Calculated properties

When ordered Ga2GeSe0.5S0.5 (I-4, tetragonal) is calculated with PBEsol, the bulk modulus is 61 GPa.

We ran PBEsol on GaAl5P3Sb3 (Pmm2) and found that its bulk modulus is 66 GPa.

When VP4 (C2/m) is calculated with MACE-MPA-0 (machine-learned potential), the bulk modulus is 110 GPa.

When ScLa3I4Br4 (Cm, monoclinic) is calculated with r²SCAN+D3(BJ), the bulk modulus is 15 GPa.

We ran rVV10 on Mo3S2Se3Te (Cm, monoclinic) and found that its bulk modulus is 50 GPa.

We ran rVV10 on MoNbSe4 (Pmma, orthorhombic) and found that its bulk modulus is 47 GPa.

We ran PBEsol on BiCsSTe (R3m, rhombohedral) and found that its bulk modulus is 33 GPa.

When ordered Al1.5Ga0.5Se2Te0.5S0.5 (Pm, monoclinic) is calculated with PET-OMat-S+D3(BJ) (machine-learned potential), the bulk modulus is 27 GPa.

When Zn8Ag2Ir (Immm, orthorhombic) is calculated with PET-MAD-S 1.6 (machine-learned potential), the bulk modulus is 106 GPa.

We ran PET-MAD-S 1.6 (machine-learned potential) on AlInSr3Si2 (Imm2, orthorhombic) and found that its bulk modulus is 45 GPa.

When Zn2NiSc3 (P4/mmm, tetragonal) is calculated with PBEsol, the bulk modulus is 93 GPa.

We ran Stillinger-Weber (force field) on HgCd2Se2Te (Cm, monoclinic) and found that its bulk modulus is 49 GPa.

When NiHf2Ge2 (C2/m, monoclinic) is calculated with MACE-MPA-0 (machine-learned potential), the bulk modulus is 149 GPa.

We ran PBEsol on SnK2Br4 (C2/m, monoclinic) and found that its bulk modulus is 14 GPa.

When Hf3Ru2Ga (P4/mmm) is calculated with PET-OMAD-S (machine-learned potential), the bulk modulus is 162 GPa.

When ordered In0.2Al0.4Ga0.4Sb (Imm2, orthorhombic) is calculated with MACE-MPA-0+D3(BJ) (machine-learned potential), the bulk modulus is 54 GPa.

When Al6Sb5As (P-62m, hexagonal) is calculated with MACE-MPA-0 (machine-learned potential), the bulk modulus is 55 GPa.

We ran MACE-MPA-0 (machine-learned potential) on Ga3Al3PAs2Sb3 (Cm, monoclinic) and found that its bulk modulus is 58 GPa.

We ran PET-OMat-S (machine-learned potential) on ordered Ba1.5Sr0.5Ir4CuSb3 (Fmm2, orthorhombic) and found that its bulk modulus is 105 GPa.

When Sr2AsBr (I41/amd, tetragonal) is calculated with r2SCAN, the bulk modulus is 31 GPa.

When BiMnCa2O6 (C2/m, monoclinic) is calculated with MACE-MPA-0 (machine-learned potential) (remark: not the ground state), the bulk modulus is 112 GPa.

When W3PN2 (R32) is calculated with PET-MAD-S 1.6 (machine-learned potential), the bulk modulus is 240 GPa.

When AlNbO4 (P2/c) is calculated with MACE-MPA-0+D3(BJ) (machine-learned potential), the bulk modulus is 190 GPa.

We ran r2SCAN on ordered Cd0.25Hg0.25Zn0.5Te (I-4, tetragonal) and found that its bulk modulus is 45 GPa.